Calculated properties

Within r2SCAN meta-GGA, He at an interstitial site (He_i) in HfK2O3 (Cmcm) (remark: in a cell of 12 atoms) is found to have a He binding energy (one added atom) of -0.34 eV and a change in cell volume induced by one extra helium atom of 13.6 Å³.
Within r2SCAN meta-GGA, He at an interstitial site (He_i) in dihafnium sulfide (P63/mmc) is found to have a He binding energy (one added atom) of -2.99 eV, a change in cell volume induced by one extra helium atom of 6.6 Å³ and a net cell magnetic moment change ΔM for one added He atom of 0.00 Bohr magnetons.
He at an interstitial site (He_i) in Nb5C2 (C2/c) was studied in r2SCAN meta-GGA, where its He binding energy (one added atom) equals -3.00 eV, its change in cell volume induced by one extra helium atom equals 4.8 Å³ and its net cell magnetic moment change ΔM for one added He atom equals 0.00 Bohr magnetons.
He at an interstitial site (He_i) in Bi2AlZr4N2 (P63/mmc) was studied in r2SCAN meta-GGA, where its He binding energy (one added atom) equals -0.34 eV, its change in cell volume induced by one extra helium atom equals 145.1 Å³ and its net cell magnetic moment change ΔM for one added He atom equals 0.00 Bohr magnetons.
He at an interstitial site (He_i) in Ir2Rh5Ta4Hf2Sb7 (C2) was studied in r2SCAN meta-GGA (remark: in a cell of 20 atoms), where its He binding energy (one added atom) equals -0.58 eV and its change in cell volume induced by one extra helium atom equals 2.5 Å³.
He at an interstitial site (He_i) in PtZrGe (Pnma) was studied in r2SCAN meta-GGA (remark: in a cell of 24 atoms), where its He binding energy (one added atom) equals -3.18 eV and its change in cell volume induced by one extra helium atom equals 6.6 Å³.
Within r2SCAN meta-GGA, interstitial He in Ca3N4 (P-1) (remark: in a cell of 28 atoms) is found to have a He binding energy (one added atom) of -0.27 eV and a change in cell volume induced by one extra helium atom of 0.9 Å³.
He at an interstitial site (He_i) in ordered Ge0.5Si0.5O2 (C2) was studied in r2SCAN meta-GGA, where its He binding energy (one added atom) equals -0.49 eV, its change in cell volume induced by one extra helium atom equals 9.5 Å³ and its net cell magnetic moment change ΔM for one added He atom equals 0.00 Bohr magnetons.
Within r2SCAN meta-GGA, He at an interstitial site (He_i) in Zr3O3N2 (Cmcm) is found to have a He binding energy (one added atom) of -0.30 eV, a change in cell volume induced by one extra helium atom of 0.9 Å³ and a net cell magnetic moment change ΔM for one added He atom of 0.00 Bohr magnetons.
Within r2SCAN meta-GGA, He at an interstitial site (He_i) in Ta2Hf2N5 (C2/m) is found to have a He binding energy (one added atom) of -0.95 eV, a change in cell volume induced by one extra helium atom of 1.7 Å³ and a net cell magnetic moment change ΔM for one added He atom of 0.00 Bohr magnetons.
Within r2SCAN meta-GGA, He at an interstitial site (He_i) in TaHfN2 (Pbcm) is found to have a He binding energy (one added atom) of -4.07 eV, a change in cell volume induced by one extra helium atom of 4.9 Å³ and a net cell magnetic moment change ΔM for one added He atom of 0.00 Bohr magnetons.
Within r2SCAN meta-GGA, He at an interstitial site (He_i) in α-trisilicon tetranitride is found to have a He binding energy (one added atom) of -0.38 eV, a change in cell volume induced by one extra helium atom of 0.9 Å³ and a net cell magnetic moment change ΔM for one added He atom of 0.00 Bohr magnetons.
Within r2SCAN meta-GGA, He at an interstitial site (He_i) in M-niobia is found to have a He binding energy (one added atom) of -0.06 eV, a change in cell volume induced by one extra helium atom of 1.5 Å³ and a net cell magnetic moment change ΔM for one added He atom of 0.00 Bohr magnetons.
Within r2SCAN meta-GGA, He at an interstitial site (He_i) in Zr2ScN (P-3m1) is found to have a He binding energy (one added atom) of -1.75 eV, a change in cell volume induced by one extra helium atom of 2.7 Å³ and a net cell magnetic moment change ΔM for one added He atom of 0.41 Bohr magnetons.
Within r2SCAN meta-GGA, interstitial He in Si2ON2 (Imm2) is found to have a He binding energy (one added atom) of -0.31 eV, a change in cell volume induced by one extra helium atom of 4.6 Å³ and a net cell magnetic moment change ΔM for one added He atom of 0.00 Bohr magnetons.
He at an interstitial site (He_i) in Pa2Sr2O7 (Fd-3m) was studied in SCAN (remark: in a cell of 22 atoms), where its He binding energy (one added atom) equals -0.66 eV and its change in cell volume induced by one extra helium atom equals 2.4 Å³.